First-principles data

[HSE06] Rb₂AuP (Cmcm, #63): calculated band gap = 1.45 eV
[r2SCAN+U+rVV10] CrO (Cccm, #66): formation energy = -1.90 eV per atom
[PBE] Nd₃Ni₂CuGa₃ (P6̄2m, #189): density = 7.73 g/cm³, energy above competing phases = 21 meV/atom, states at Fermi level = 0.69 per eV per atom
[r2SCAN+D4] NH₃S₂Cl₂ (P1, #1): density = 1.81 g/cm³, energy above competing phases = 113 meV/atom
[r2SCAN with spin-orbit coupling in second variation] FePtF₅ (P1̄, #2): orbital moment of the most magnetic atom in r2SCAN = 0.045 μB
[r2SCAN] EuRhCuP2 (P4/nmm): net magnetic moment = 0.00 μB per atom
[r2SCAN] Cs₂YSb₂ (Immm, #71): net magnetic moment = 0.00 μB per atom
[PBE] PrPt₃Be (P4mm, #99): shear modulus = 47.9 GPa, Young's modulus = 129 GPa
[r2SCAN+rVV10] HgSnTeO₆ (P4₂nm, #102): volume = 12.6 Å³ per atom
[r2SCANh] Ag₂TeS₃ (Cc, #9): calculated least direct gap = 2.27 eV, calculated band gap with spin-orbit coupling = 2.23 eV, density = 5.12 g/cm³, energy above competing phases = -31 meV/atom
[r2SCAN] Rb2TiH6 (P-6m2): density = 2.08 g/cm³, cohesive energy = 2.35 eV/atom
[r2SCAN+rVV10] Ba₃Gd₂Th₅As₁₀ (P3̄m1, #164): calculated band gap = 0.00 eV